IrPt<sub>2</sub>PdSi<sub>4</sub> in Pm, #6, Ge substitutional on Si (Ge<sub>Si</sub>) (site 4 of 4), 25% Ge by revTPSS => near-Fermi-level density of states (DOS, window half-width ≈ 0.4 eV) 0.246 states/eV per atom
Si5C in P-3m1, neutral C vacancy, 36-atom cell by GFN1-xTB (tight binding) => near-Fermi-level density of states (DOS, window half-width ≈ 0.4 eV) 0.207 states/eV per atom
MgYCu<sub>4</sub> in F-43m, #216, Au substitutional on Cu (Au<sub>Cu</sub>), 1 in 16 by r2SCAN => near-Fermi-level density of states (DOS, window half-width ≈ 0.4 eV) 0.432 states/eV per atom
Mg<sub>5</sub>TiIr<sub>6</sub> in Immm, #71 by PBEsol => near-Fermi-level density of states (DOS, window half-width ≈ 0.4 eV) 0.552 states/eV per atom, shear modulus (VRH average) 84.16 GPa, Hill-averaged Young's modulus 216.6 GPa, Poisson's ratio from the Hill-averaged bulk and shear moduli 0.287, polycrystalline longitudinal sound velocity 4.731 km/s, polycrystalline transverse sound velocity 2.588 km/s
Ti3NbMoAl3 in P4mm, Ga substituting for Al (next to 4 Al, 4 Nb and 4 Ti), 1 in 12 by PBEsol => near-Fermi-level density of states (DOS, window half-width ≈ 0.4 eV) 0.935 states/eV per atom
Ag<sub>9</sub>ZnIn<sub>2</sub> in P4/mmm, #123 by r2SCAN => near-Fermi-level density of states (DOS, window half-width ≈ 0.4 eV) 0.289 states/eV per atom
Zr<sub>4</sub>ZnC<sub>2</sub>Bi in P-6m2, #187, neutral C monovacancy (V<sub>C</sub>), 32-atom cell by HSEsol => near-Fermi-level density of states (DOS, window half-width ≈ 0.4 eV) 0.439 states/eV per atom
BaLaFeBiO6 in Cm, neutral H interstitial, 30-atom cell by PBEsol => near-Fermi-level density of states (DOS, window half-width ≈ 0.4 eV) 0.301 states/eV per atom, near-E<sub>F</sub> spin polarization -38.05 %, net μ<sub>spin</sub> per cell 12.8 Bohr magnetons, maximum local spin moment 3.514 Bohr magnetons
Ca<sub>5</sub>Zn<sub>2</sub>Al in Fmmm, #69, neutral Al antisite on the Zn site (Al<sub>Zn</sub>), 32-atom cell by optB88-vdW => near-Fermi-level density of states (DOS, window half-width ≈ 0.4 eV) 0.877 states/eV per atom
HfRh<sub>2</sub>Ga in I4/mmm, #139, Pt substitutional on Rh (Pt<sub>Rh</sub>), 1 in 16 by HSE03 => near-Fermi-level density of states (DOS, window half-width ≈ 0.4 eV) 0.241 states/eV per atom
Hf<sub>2</sub>O in Pnnm, #58, N substitutional on O (N<sub>O</sub>), 1 in 8 by r2SCAN => near-Fermi-level density of states (DOS, window half-width ≈ 0.4 eV) 0.351 states/eV per atom
ε-FeSi-type NiSi, Al substitutional on Si (Al<sub>Si</sub>), 1 in 16 by HSE06 (remark: doubtful: the average over energy may be far from the value at the Fermi level itself, and can even change the other way) => near-Fermi-level density of states (DOS, window half-width ≈ 0.4 eV) 0.230 states/eV per atom
ordered InAs<sub>0.375</sub>Sb<sub>0.625</sub> in P-1, #2 by r2SCAN => near-Fermi-level density of states (DOS, window half-width ≈ 0.4 eV) 0.518 states/eV per atom, shear modulus (VRH average) 21.53 GPa, Hill-averaged Young's modulus 57.33 GPa, Poisson's ratio from the Hill-averaged bulk and shear moduli 0.332
ordered Ca<sub>4</sub>As<sub>2.5</sub>P<sub>0.5</sub> in I-4, #82, neutral As self-interstitial (As<sub>i</sub>), 28-atom cell by PBEsol => near-Fermi-level density of states (DOS, window half-width ≈ 0.4 eV) 0.273 states/eV per atom
MoCo<sub>4</sub>Pt in F-43m, #216, Fe substitutional on Mo (Fe<sub>Mo</sub>), 1 in 4 by r2SCAN (remark: doubtful) => near-Fermi-level density of states (DOS, window half-width ≈ 0.4 eV) 1.012 states/eV per atom, near-E<sub>F</sub> spin polarization -53.43 %, net μ<sub>spin</sub> per cell 29.63 Bohr magnetons, maximum local spin moment 3.141 Bohr magnetons
LaPt4Ag in F-43m, Zn substituting for Ag, 1 in 8 by PBEsol => near-Fermi-level density of states (DOS, window half-width ≈ 0.4 eV) 0.547 states/eV per atom
Zr3Ti3Ge2P in P-62m, W substituting for Ti, 1 in 9 by HSE06 => near-Fermi-level density of states (DOS, window half-width ≈ 0.4 eV) 0.350 states/eV per atom
Cr<sub>2</sub>Ir in Fd-3m, #227, neutral interstitial O atom (O<sub>i</sub>), 24-atom cell by vdW-DF-cx+U => near-Fermi-level density of states (DOS, window half-width ≈ 0.4 eV) 0.634 states/eV per atom
Hf2Zr2TaS10 in P-3m1, neutral H interstitial, 45-atom cell by r2SCAN+D3(BJ) => near-Fermi-level density of states (DOS, window half-width ≈ 0.4 eV) 0.291 states/eV per atom
D022 NbPd<sub>3</sub>, Re substitutional on Nb (Re<sub>Nb</sub>), 1 in 9 by r2SCAN+SOC => near-Fermi-level density of states (DOS, window half-width ≈ 0.4 eV) 0.517 states/eV per atom
A15 V<sub>3</sub>Au in Pm-3n, #223, Rh substitutional on vanadium (Rh<sub>V</sub>), 1 in 24 by HSE06 => near-Fermi-level density of states (DOS, window half-width ≈ 0.4 eV) 0.792 states/eV per atom
NbSe<sub>5</sub>, 2D sheet by WC => near-Fermi-level density of states (DOS, window half-width ≈ 0.4 eV) 0.328 states/eV per atom
HfPd<sub>5</sub>Al in P4/mmm, #123, Au substitutional on Pd (Au<sub>Pd</sub>) (12-fold site), 1 in 20 by HSE06 => near-Fermi-level density of states (DOS, window half-width ≈ 0.4 eV) 0.135 states/eV per atom
Mg<sub>2</sub>Ni<sub>3</sub>B in R-3m, #166 by LDA => near-Fermi-level density of states (DOS, window half-width ≈ 0.4 eV) 0.475 states/eV per atom
V<sub>3</sub>Mn<sub>4</sub>Si in R-3m, #166, W substitutional on vanadium (W<sub>V</sub>) (8-fold site), 1 in 12 by PBEsol => near-Fermi-level density of states (DOS, window half-width ≈ 0.4 eV) 0.637 states/eV per atom, near-E<sub>F</sub> spin polarization -20.30 %, net μ<sub>spin</sub> per cell 2.754 Bohr magnetons, maximum local spin moment 0.419 Bohr magnetons
NbW<sub>4</sub> in I4/m, #87 by PBEsol => near-Fermi-level density of states (DOS, window half-width ≈ 0.4 eV) 0.410 states/eV per atom
Zr<sub>3</sub>Rh<sub>2</sub>PdAl<sub>3</sub> in P31m, #157, Pt substitutional on Rh (Pt<sub>Rh</sub>), 1 in 6 by r2SCAN+SOC => near-Fermi-level density of states (DOS, window half-width ≈ 0.4 eV) 0.434 states/eV per atom
Ru4FeAl5 in P4/mmm by PBEsol => near-Fermi-level density of states (DOS, window half-width ≈ 0.4 eV) 0.807 states/eV per atom, near-E<sub>F</sub> spin polarization -17.39 %, maximum local spin moment 0.983 Bohr magnetons
fluorite-type PtAl<sub>2</sub>, Hg substitutional on Al (Hg<sub>Al</sub>), 1 in 16 by WC => near-Fermi-level density of states (DOS, window half-width ≈ 0.4 eV) 0.384 states/eV per atom
ordered Sr<sub>0.25</sub>Ca<sub>0.75</sub>Au in P4/mmm, #123, neutral Ca self-interstitial (Ca<sub>i</sub>), 32-atom cell by LDA => near-Fermi-level density of states (DOS, window half-width ≈ 0.4 eV) 0.625 states/eV per atom
HfTi<sub>2</sub>N in Cmmm, #65 by mBEEF => near-Fermi-level density of states (DOS, window half-width ≈ 0.4 eV) 0.514 states/eV per atom
NiTa2Se6, sheet by PBEsol => near-Fermi-level density of states (DOS, window half-width ≈ 0.4 eV) 0.251 states/eV per atom